DFT results

At the DFT-r2SCAN level, Rh₂GaAl intermetallic (Pmma, #51) shows an atomic volume of 13.4 Å³/atom.
At the DFT-r2SCAN level, Zr3NbPd12 (P4/mmm) shows a ħω_p of 2.45 eV, a root-mean-square Fermi velocity of 3.00 ×10⁵ m/s, a product of electrical resistivity ρ and carrier mean free path λ of 31.5 ×10⁻¹⁶ Ω m², a smallest principal plasma frequency of 1.91 eV, a maximum plasma frequency of 2.68 eV and a resistivity scaling figure of merit ρλ for the best axis of 24.8 ×10⁻¹⁶ Ω m².
According to DFT-HSE06, Cs3Rb(O2)4 (I-42m) has a calculated electronic band gap of 2.46 eV.
At the DFT-r2SCAN level, the titanium nickel germanide TiNiGe (Pnma, #62) shows an elastic tensor component C11 of 264 GPa, an elastic tensor component C12 of 121 GPa, an elastic tensor component C13 of 102 GPa, an elastic tensor component C22 of 262 GPa, an elastic tensor component C23 of 133 GPa and an elastic tensor component C33 of 311 GPa.
At the DFT-r2SCAN level, ZrNiPtZn intermetallic (F4̄3m, #216) shows a reflectance dip wavelength of 580 nm and a R_min at the reflectivity dip of 38 %.
According to DFT-r2SCAN, the titanium tungsten boride TiW₄B₆ (Cmmm, #65) has a 400–700 nm absorption cross section per volume of a sphere in water in the small-particle limit of 16 μm²/μm³ and a 700–1350 nm absorption cross section per volume of a sphere in water in the small-particle limit of 3.5 μm²/μm³.
At the DFT-r2SCAN level, CaV2B6 (Immm) shows a magnitude of CQ(V) of 2.05 MHz and a highest NQR transition frequency for V of 0.403 MHz.
According to DFT-r2SCAN, IrCu5Al6 (Immm) has an Ir-5d N(EF) per eV per Ir atom of 0.21, a Cu-3d N(EF) per eV per Cu atom of 0.050 and an Al-3p N(EF) per eV per Al atom of 0.17.
At the DFT-r2SCAN level, Sc6FeGa2 (P-62m) shows a Bader volume averaged over Sc sites of 13.8 Å³, a Bader volume averaged over Fe sites of 34.4 Å³ and a Bader volume averaged over Ga sites of 34.1 Å³.
According to DFT-r2SCAN, AgAu₇Ga₂Sn₂ intermetallic (I4/mmm, #139) has a density of states at the Fermi energy including spin-orbit interaction of 0.31 per eV per atom.
According to DFT-r2SCAN, YMg₂Pt₄Al intermetallic (R3̄m, #166) has an atomic volume of 17.0 Å³/atom.
At the r2SCAN+rVV10 level, the tantalum tungsten selenide TaWSe₄ (Pm, #6) shows a me* of 0.40 mₑ.